Calculated properties

transition-state theory on r²SCAN+rVV10 gives the reaction Mo(MeCp)(CO)2(NO) → Mo(MeCp)(CO)(NO)* + CO* (Mo(MeCp)(CO)2(NO) = dicarbonyl(methylcyclopentadienyl)(nitrosyl)molybdenum) at a full inhibitor layer of butanethiol (bound by BuSH → C4H9* + S* + ½ H2; 2.7 per nm²) on W(110) (clean surface) (1.48 nm² cell, gas at 10 Pa) (remark: not checked against measurements; from a constrained structure, not a true saddle; other bonds change too; the inhibitors move aside, over an unknown barrier; the top may be a constrained point on the way into the layer; with estimated vibrations) a common logarithm of the net per-site reaction rate in s⁻¹ at 150 °C, competition from other reactions ignored of -7.1, a common logarithm of the net per-site reaction rate in s⁻¹ at 250 °C, competition from other reactions ignored of -6.7 and a common logarithm of the net per-site reaction rate in s⁻¹ at 350 °C, competition from other reactions ignored of -6.4.

transition-state theory on optB88-vdW//r²SCAN+rVV10 predicts that the reaction HfCl4 → HfCl3* + Cl* at a full inhibitor layer of trimethoxy(propyl)silane (bound by Si(nPr)(OMe)3 → SiC6H15O3* + ½ H2; 1.9 per nm²) on Ru(0001) (clean surface) (1.57 nm² cell, gas at 10 Pa) (remark: not checked against measurements; from a constrained structure, not a true saddle; the inhibitors move aside, over an unknown barrier; the top may be a constrained point on the way into the layer; with estimated vibrations) has a common logarithm of the net per-site reaction rate in s⁻¹ at 150 °C, competition from other reactions ignored of 0.0, a common logarithm of the net per-site reaction rate in s⁻¹ at 250 °C, competition from other reactions ignored of 0.1 and a common logarithm of the net per-site reaction rate in s⁻¹ at 350 °C, competition from other reactions ignored of -0.4.

transition-state theory on HSE06-D3(BJ)//r²SCAN+rVV10 predicts that the reaction O-H* + Ru(tmm)(CO)3 → O-Ru(CO)3(tmm·H)* (Ru(tmm)(CO)3 = tricarbonyl(trimethylenemethane)ruthenium) at a full inhibitor layer of 1,2,4-triazole (bound by triazole + OH* → C2H2N3* + H2O; 3.4 per nm²), less one molecule per cell, on OH-terminated amorphous SiO2 (4.1 OH nm⁻²) (1.45 nm² cell, gas at 10 Pa) (remark: not checked against measurements; one patch of a glass that a learned potential made; the product can fall back, so it assumes a further step that takes 1 s; the slab has a lower form; with estimated vibrations) has a common logarithm of the net per-site reaction rate in s⁻¹ at 150 °C, competition from other reactions ignored of -12.8, a common logarithm of the net per-site reaction rate in s⁻¹ at 250 °C, competition from other reactions ignored of -12.9 and a common logarithm of the net per-site reaction rate in s⁻¹ at 350 °C, competition from other reactions ignored of -13.2.

transition-state theory on HSE06-D3(BJ)//r²SCAN+rVV10 gives the reaction acetone → acetone* (bound by its C and its O) on amorphous Al2O3 with 7.2 OH per nm² (1.11 nm² cell, gas at 10 Pa) (remark: r2SCAN+rVV10 missed its lab check on sticking probabilities; a lower path may exist; includes a surface proton's move; one patch of a glass that a learned potential made; the product can fall back, so it assumes a further step that takes 1 s; the slab has a lower form) a common logarithm of the net per-site reaction rate in s⁻¹ at 150 °C, competition from other reactions ignored of -7.2, a common logarithm of the net per-site reaction rate in s⁻¹ at 250 °C, competition from other reactions ignored of -8.8, a common logarithm of the net per-site reaction rate in s⁻¹ at 350 °C, competition from other reactions ignored of -9.9 and a common logarithm of the net per-site reaction rate in s⁻¹ at 450 °C, competition from other reactions ignored of -10.6.

transition-state theory on r²SCAN+rVV10 predicts that the reaction Ru(tmm)(CO)3 → Ru(tmm)(CO)2* + CO (Ru(tmm)(CO)3 = tricarbonyl(trimethylenemethane)ruthenium) on OH- and NH-terminated β-Si3N4(0001) (6.0 OH/nm², 6.0 NH/nm²) (1.50 nm² cell, gas at 10 Pa) (remark: this method missed its lab check on sticking probabilities; the slab has a lower form; with estimated vibrations) has a common logarithm of the net per-site reaction rate in s⁻¹ at 150 °C, competition from other reactions ignored of -14.3, a common logarithm of the net per-site reaction rate in s⁻¹ at 250 °C, competition from other reactions ignored of -11.6, a common logarithm of the net per-site reaction rate in s⁻¹ at 350 °C, competition from other reactions ignored of -9.8 and a common logarithm of the net per-site reaction rate in s⁻¹ at 450 °C, competition from other reactions ignored of -8.4.

transition-state theory on r²SCAN+rVV10 predicts that the reaction [C4H10O3P]H* + MoCl5 → [C4H10O3P]MoCl4* + HCl at a full inhibitor layer of butylphosphonic acid (bound by BuPO3H2 + OH* → PC4H10O3* + H2O; 3.3 per nm²) on amorphous HfO2 with 6.7 OH per nm² (1.19 nm² cell, gas at 10 Pa) (remark: not checked against measurements; an unconfirmed saddle; one patch of a glass that a learned potential made; the separated products may be too high; with estimated vibrations) has a common logarithm of the net per-site reaction rate in s⁻¹ at 250 °C, competition from other reactions ignored of -3.5, a common logarithm of the net per-site reaction rate in s⁻¹ at 400 °C, competition from other reactions ignored of -2.8 and a common logarithm of the net per-site reaction rate in s⁻¹ at 550 °C, competition from other reactions ignored of -2.3.

transition-state theory on r²SCAN+rVV10 predicts that the reaction [C6H6N]* + SiH2I2 → I* + [C6H6N]SiH2I* at a full inhibitor layer of aniline (bound by aniline → C6H6N* + ½ H2; 4.5 per nm²), less one molecule per cell, on clean TiN(100) (1.78 nm² cell, gas at 10 Pa) (remark: not checked against measurements; a product has no bond to the surface, and might desorb; other bonds change too; the product can fall back, so it assumes a further step that takes 1 s; with estimated vibrations) has a common logarithm of the net per-site reaction rate in s⁻¹ at 250 °C, competition from other reactions ignored of -9.3, a common logarithm of the net per-site reaction rate in s⁻¹ at 400 °C, competition from other reactions ignored of -10.1 and a common logarithm of the net per-site reaction rate in s⁻¹ at 550 °C, competition from other reactions ignored of -10.6.

transition-state theory on r²SCAN+rVV10 predicts that the reaction HfCp(NMe2)3 → C11H22HfN3* + H* (by C-H scission; HfCp(NMe2)3 = (cyclopentadienyl)tris(dimethylamido)hafnium) at a full inhibitor layer of methanesulfonic acid (bound by MeSO3H → CH3SO3* + ½ H2; 5.4 per nm²), less one molecule per cell, on Cu(111) (clean surface) (1.48 nm² cell, gas at 10 Pa) (remark: not checked against measurements; an unconfirmed saddle; assumes that the H is carried off; the inhibitors move aside, over an unknown barrier; the reference layer relaxed to a lower form; with estimated vibrations) has a common logarithm of the net per-site reaction rate in s⁻¹ at 150 °C, competition from other reactions ignored of 0.8, a common logarithm of the net per-site reaction rate in s⁻¹ at 250 °C, competition from other reactions ignored of 0.2 and a common logarithm of the net per-site reaction rate in s⁻¹ at 350 °C, competition from other reactions ignored of -0.2.

transition-state theory on rev-vdW-DF2//r²SCAN+rVV10 gives the reaction [C4H9S]* + SiH3(NiPr2) → NiPr2* + [C4H9S]SiH3 (SiH3(NiPr2) = (diisopropylamino)silane) at a full inhibitor layer of butanethiol (bound by BuSH → C4H9S* + ½ H2; 5.9 per nm²) on Mo(110) (clean surface) (1.54 nm² cell, gas at 10 Pa) (remark: not checked against measurements; from a constrained structure, not a true saddle; the final products' energy is unknown; with estimated vibrations) a common logarithm of the net per-site reaction rate in s⁻¹ at 150 °C, competition from other reactions ignored of -87.0, a common logarithm of the net per-site reaction rate in s⁻¹ at 250 °C, competition from other reactions ignored of -70.7 and a common logarithm of the net per-site reaction rate in s⁻¹ at 350 °C, competition from other reactions ignored of -59.6.

transition-state theory on rev-vdW-DF2//r²SCAN+rVV10 predicts that the reaction EtOH → OEt* + H* (by O-H scission; EtOH = ethanol) on OH-covered Cu2O(100) (5.6 bridging OH per nm²), a model for native Cu oxide (1.43 nm² cell, gas at 10 Pa) (remark: this method missed its lab check on sticking probabilities; the product can fall back, so it assumes a further step that takes 1 s; with estimated vibrations) has a common logarithm of the net per-site reaction rate in s⁻¹ at 150 °C, competition from other reactions ignored of -5.5, a common logarithm of the net per-site reaction rate in s⁻¹ at 250 °C, competition from other reactions ignored of -7.1, a common logarithm of the net per-site reaction rate in s⁻¹ at 350 °C, competition from other reactions ignored of -8.2 and a common logarithm of the net per-site reaction rate in s⁻¹ at 450 °C, competition from other reactions ignored of -8.9.